compound	symmetry	functional	lowest zone-center optical phonon frequency (MLIP, imaginary shown as negative) [1/cm]	maximum phonon frequency at Γ from a machine-learned interatomic potential (no NAC) [1/cm]	lowest phonon frequency at cell-doubling wavevectors from a machine-learning potential (negative if imaginary) [1/cm]	most negative phonon frequency (MLIP, 0 if no imaginary modes) [1/cm]	phonon ω_max (MLIP) [1/cm]	MLIP-predicted mean phonon wavenumber [1/cm]
tetragonal AlScYLaO6	P42	a learned potential, harmonic, on a structure that the potential relaxed and DFT didn't	64	728	58	0	758	367